Simulation summary

A neutral iridium-on-tantalum antisite (IrTa) in tetragonal TaMnIrRh (I-4m2) (supercell size: 32 atoms) was studied in DFT (LDA), where its density of states within about 0.4 eV of the Fermi energy equals 0.847 states/eV per atom, its near-EF spin polarization equals 10.71 %, its total spin moment per cell equals 0.381 μB and its highest spin moment of any atom equals 2.737 μB.

Within DFT (PBEsol), monoclinic BaLa8Ir4 (C2/m) is found to have a density of states within about 0.4 eV of the Fermi energy of 0.918 states/eV per atom.

Within HSE12, N substituting for O (site 1 of 3) in γ-Ti3O5 (C2/c) (1 in 20) is found to have a density of states within about 0.4 eV of the Fermi energy of 0.170 states/eV per atom.

A neutral V-on-In antisite in V6MnIn (Pm-3) (32-atom cell) was studied in hybrid DFT (HSE06), where its density of states within about 0.4 eV of the Fermi energy equals 0.667 states/eV per atom.

Within HISS, tetragonal HfNiGe2 (P4/nmm) is found to have a density of states within about 0.4 eV of the Fermi energy of 0.395 states/eV per atom.

Ti3PtSi4 (Pm) was studied in MS-PBEl, where its density of states within about 0.4 eV of the Fermi energy equals 0.560 states/eV per atom.

Within DFT (r2SCAN), a neutral Cu-on-Ni antisite in MnNiCu2 (I-4m2) (32-atom cell) is found to have a density of states within about 0.4 eV of the Fermi energy of 0.380 states/eV per atom, a near-EF spin polarization of -13.92 %, a total spin moment per cell of 34.58 μB and a highest spin moment of any atom of 3.820 μB.

Within DFT (PBEsol), a silicon atom occupying an aluminum lattice site (SiAl) in rhombohedral Sc3Zn8Al (R3m) (substituted fraction x = 1/4) is found to have a density of states within about 0.4 eV of the Fermi energy of 0.618 states/eV per atom.

A neutral nitrogen interstitial (N_i) in trigonal Ti3TaAl2N2 (P3m1) (supercell size: 32 atoms) was studied in SCAN+rVV10, where its density of states within about 0.4 eV of the Fermi energy equals 0.397 states/eV per atom.

Within SG4, a lead atom occupying an aluminum lattice site (PbAl) in D03 Cu3Al (substituted fraction x = 1/8) is found to have a density of states within about 0.4 eV of the Fermi energy of 0.278 states/eV per atom.

tetragonal La2Ir3RhGe4 (P-4m2) was studied in optB88-vdW, where its density of states within about 0.4 eV of the Fermi energy equals 0.557 states/eV per atom.

Li substituting for Cu in Ag5Cu (Amm2) (1 in 6) was studied in DFT (LDA), where its density of states within about 0.4 eV of the Fermi energy equals 0.276 states/eV per atom.

Within MS-B86bl, ScZr2Fe (P4mm) is found to have a density of states within about 0.4 eV of the Fermi energy of 0.862 states/eV per atom.

A neutral N interstitial in Ti3InN (Cmmm) (30-atom cell) was studied in DFT (r2SCAN), where its density of states within about 0.4 eV of the Fermi energy equals 0.628 states/eV per atom.

Within r²SCAN+D3(BJ), monoclinic Hg2MnTcF12 (C2/m) (remark: doubtful) is found to have a density of states within about 0.4 eV of the Fermi energy of 0.203 states/eV per atom and a near-EF spin polarization of 6.27 %.

Within DFT (r2SCAN), a cobalt atom occupying a palladium lattice site (CoPd) (6-fold site) in cubic La6Pd13Zn4 (Im-3m) (substituted fraction x = 1/26) is found to have a density of states within about 0.4 eV of the Fermi energy of 0.387 states/eV per atom.

A neutral Cr vacancy in CrCo5As (P4/mmm) (28-atom cell) was studied in DFT (PBEsol) (remark: doubtful), where its density of states within about 0.4 eV of the Fermi energy equals 1.168 states/eV per atom, its near-EF spin polarization equals -45.86 %, its total spin moment per cell equals 11.88 μB and its highest spin moment of any atom equals 1.080 μB.

Within HISS, triclinic ordered Hf0.875Zr0.125N (P-1) is found to have a density of states within about 0.4 eV of the Fermi energy of 0.263 states/eV per atom.

A neutral Sn-on-Rh antisite (10-fold site) in Rh5Sn7 (I4mm) (36-atom cell) was studied in OFR2, where its density of states within about 0.4 eV of the Fermi energy equals 0.356 states/eV per atom.

cubic W3Ga (Pm-3n) was studied in DFT (PBEsol), where its density of states within about 0.4 eV of the Fermi energy equals 0.381 states/eV per atom.

monoclinic Y6CSe5 (C2/m) was studied in MGGAC, where its density of states within about 0.4 eV of the Fermi energy equals 0.389 states/eV per atom.

Within DFT (LDA), AuSb4Te7 (P-3m1) is found to have a density of states within about 0.4 eV of the Fermi energy of 0.361 states/eV per atom.

Neutral hydrogen in an interstitial position (H_i) in hexagonal ordered Mg0.625Zn0.375 (P63/mcm) (supercell size: 32 atoms) was studied in HSE12, where its density of states within about 0.4 eV of the Fermi energy equals 0.264 states/eV per atom.

Within BLYP, A15 V3Ir (Pm-3n) is found to have a density of states within about 0.4 eV of the Fermi energy of 0.847 states/eV per atom.

Within DFT (PBEsol), a neutral vanadium-on-titanium antisite in rhombohedral TiV7 (R-3m) (supercell size: 32 atoms) is found to have a density of states within about 0.4 eV of the Fermi energy of 1.664 states/eV per atom.

Within hybrid DFT (HSE06), a rhodium atom occupying a platinum lattice site (RhPt) (3-fold site) in rhombohedral Pt2S3 (platinum sesquisulfide) (R-3m) (substituted fraction x = 1/12) is found to have a density of states within about 0.4 eV of the Fermi energy of 0.178 states/eV per atom.

Within MS-PBEl, an indium atom occupying a palladium lattice site (InPd) (site 1 of 2) in D022 TaPd3 (I4/mmm) (substituted fraction x = 1/27) is found to have a density of states within about 0.4 eV of the Fermi energy of 0.391 states/eV per atom.

Within rev-vdW-DF2, trigonal HfTiP (P31m) is found to have a density of states within about 0.4 eV of the Fermi energy of 0.838 states/eV per atom.

Within DFT (PBEsol), an indium atom occupying an iridium lattice site (InIr) in tetragonal Ba2IrO4 (I4/mmm) (substituted fraction x = 1/5) is found to have a density of states within about 0.4 eV of the Fermi energy of 0.406 states/eV per atom.

Within HISS, tetragonal Sr2PtZn3Ge4 (P-4m2) is found to have a density of states within about 0.4 eV of the Fermi energy of 0.291 states/eV per atom.

Within MS0, neutral boron in an interstitial position (B_i) in cubic LaAu4Sb (F-43m) (supercell size: 24 atoms) is found to have a density of states within about 0.4 eV of the Fermi energy of 0.375 states/eV per atom.

Within BEEF-vdW, a neutral antimony vacancy (VSb) in tetragonal Pt5SnSb (P4/mmm) (supercell size: 28 atoms) (remark: doubtful: the average over energy may be far from the value at the Fermi level itself, and can even change the other way) is found to have a density of states within about 0.4 eV of the Fermi energy of 0.392 states/eV per atom.